Calculated properties

According to LDA, a (010) slab of ordered ZnS₀.₆Se₀.₄ (Imm2) (9.7 Å film) has a calculated smallest valence-to-conduction band gap at the same k-point of 1.849 eV.
At the MS-PBEl level, Nb₂Ta (I4/mmm) (remark: doubtful: it includes the strain energy of another functional's geometry) shows an E_form of 0.0 eV atom⁻¹.
At the SevenNet-0 (machine-learned potential) level, Te(Se) (site 1 of 2) in ordered CdS₀.₂₅Se₀.₇₅ (Pmn2₁) (1 in 12) shows a substitutional energy of 0.4 eV.
At the HISS level, Ni(Pt) in PtCaGe (Imm2) (1 in 8) shows a DOS within ~0.4 eV of EF of 0.292 states/eV per atom.
According to r²SCAN, Sb(Se) (5-fold site) in MnSe (Amm2) (1 in 12) has an a-axis lattice constant of 3.806 Å, a lattice parameter b of 11.63 Å, a lattice parameter c of 6.466 Å, a mean dopant–neighbour distance over the 5 closest atoms of 2.753 Å and a ΔV/V (per-atom volumes) of 0.194 %.
At the rev-vdW-DF2 level, a (001) slab of SnAg₅Sc₆ (Immm) (7.2 Å film) shows a work function φ of 3.8 eV.
At the GGA-PBEsol level, W(Mo) (next to 4 Se and 2 Te) in a sheet of VMo₂Se₅Te (1 in 6) (remark: doubtful) shows a work function φ of 5.3 eV.
At the GGA-PBEsol level, NbCrCN (R3m) shows a V/N of 10 Å3/atom.
At the HSE level, a neutral Sr vacancy in SrZn3Sb3 (R-3) (28-atom cell) shows a DOS within ~0.4 eV of EF of 0.397 states/eV per atom.
According to BEEF-vdW, Sb(Sn) in Sn₄Ir₄Ca₃ (I4̄2m) (1 in 12) has a DOS within ~0.4 eV of EF of 0.451 states/eV per atom.
According to TASK, Hf(La) (next to 4 Ag, 6 La and 4 Mg) in AgLa₃Mg₂ (C2/m) (1 in 12) has a DOS within ~0.4 eV of EF of 0.829 states/eV per atom.
According to GGA-PBEsol, neutral Vac(Nb) in NbVO₄ (Pmma) (24-atom cell) has a DOS within ~0.4 eV of EF of 0.253 states/eV per atom, a spin polarization around the Fermi energy of 47.63 %, a cell spin magnetic moment of 2.521 Bohr magnetons and a maximum atom-resolved spin moment of 0.595 Bohr magnetons.